α-cristobalite SiO2(101) with 4.9 single silanols per nm², reaction B-O-H* + HfCl4 → B-O-HfCl3* + HCl (next cycle's ligand exchange; following O-H* + BCl3 → O-BCl2* + HCl and then O-BCl2* + H2O → O-BCl(OH)* + HCl and then O-BCl(OH)* + H2O → O-B(OH)2* + HCl; the grafted B is bonded to one O of the surface), 1.63 nm² cell
functional: r²SCAN+rVV10
remark: not checked against measurements
adsorption energy before reaction (negative if bound): -1.11 eV
reaction energy (from the separated reactants to the separated products): -0.09 eV
reaction energy (from the separated reactants to the separated products, at the best site found): -0.35 eV
reaction energy (from the separated reactants to the adsorbed products, before desorption): -0.68 eV
desorption energy of the gaseous product: 0.59 eV

otherwise Cl-covered Si(001)-2×1, reaction SiCl4(g) → SiCl3* + Cl* (dissociative adsorption) at the two atoms of one dimer (bare Si and bare Si), 2.36 nm² cell
functional: HSE06-D3(BJ)//r²SCAN+rVV10
remark: not checked against measurements
adsorption energy before reaction (negative if bound): -0.64 eV
reaction energy (from the separated reactants to the product): -2.30 eV